DFT results

Calculations on the As-vacancy pair (As_Ge–V_Ge) in rutile germania (space group P42/mnm, No. 136) (charge -2, spin 1/2, about C1 symmetry, nucleus: O with 3 Ge at 1.87 to 1.92 Å, 2.65 Å from the atom with the most spin) with HSE yield an isotropic ¹⁷O hyperfine coupling a of -4.30 MHz, an axial ¹⁷O hyperfine coupling b (A∥ = a + 2b) of -3.85 MHz, a quadrupole coupling eQVzz/h of ¹⁷O of 7.63 MHz, a field-gradient asymmetry η of 0.13, a net spin on the atom (in its Voronoi cell) of 0.018 electrons and a net s spin on the atom (in its PAW sphere) of 0.001 electrons.